First-principles data

Compound, Space group, Case, Method, Remark, Result
As1 Cl1 Te1, -, "neutral Cl-site vacancy in a sheet, 36-atom simulation cell", DFT (PBEsol), -, calculated largest energy gap near the Fermi level 1.287 eV; calculated energy gap between occupied and unoccupied states 0.040 eV
Al2 Co1 S4, I4₁/amd, -, HISS, not the ground state, calculated largest energy gap near the Fermi level 2.771 eV; calculated energy gap between occupied and unoccupied states 2.771 eV; maximum site-projected spin moment 2.615 Bohr magnetons
Al5 Ga1 N5 P1, Cm, "neutral N-site vacancy (site 5 of 5), 36-atom simulation cell", DD-r²SCANH, -, calculated largest energy gap near the Fermi level 1.153 eV; calculated energy gap between occupied and unoccupied states 1.153 eV; net magnetic moment of the simulation cell (spin only) 0.996 Bohr magnetons; maximum site-projected spin moment 0.138 Bohr magnetons
Mn1 O6 Sc2 Ti1, R3, -, r²SCAN+rVV10, -, calculated largest energy gap near the Fermi level 1.815 eV; calculated energy gap between occupied and unoccupied states 1.815 eV